{"formula": "[Cu(C6H5O)(H2O)](aq)", "case": "linear, singlet, ligand bound by 1 phenolic O; ligand, in any protonation state: phenolate", "xc": "ωB97M-V/SMD//B3LYP-D4 with no outer waters", "highest occupied orbital eigenvalue εH [eV]": -7.843, "E(LUMO) (may correspond to a diffuse state) [eV]": 0.609, "ΔG_solv (implicit solvent) [kJ/mol]": -95.3, "net dipole moment [D]": 10.89}
{"formula": "[Hf(C4H2O4)(OH)2(H2O)5](aq)", "case": "dodecahedral, singlet, ligand bound by 1 carboxyl O; ligand, in any protonation state: maleate", "xc": "ωB97M-V/SMD//B3LYP-D4 with no outer waters", "highest occupied orbital eigenvalue εH [eV]": -9.739, "E(LUMO) (may correspond to a diffuse state) [eV]": 0.636, "ΔG_solv (implicit solvent) [kJ/mol]": -217.9, "net dipole moment [D]": 8.19}
{"formula": "dication [Ga(C9H6NO)(H2O)4]²⁺ in water", "case": "octahedral, singlet, ligand bound by 1 phenolic O and 1 ring N; ligand, in any protonation state: 8-hydroxyquinolinate", "xc": "ωB97M-V/SMD//B3LYP-D4 with no outer waters", "highest occupied orbital eigenvalue εH [eV]": -8.248, "E(LUMO) (may correspond to a diffuse state) [eV]": -0.234, "ΔG_solv (implicit solvent) [kJ/mol]": -891.9, "molecular dipole moment referenced to the center of mass [D]": 20.04}